Simulation summary

When Zr2RhNi6 (C2/m, #12) is calculated with PBEsol (remark: without LO-TO splitting), the highest phonon wavenumber at q = 0 (without LO–TO splitting) is 394 cm⁻¹.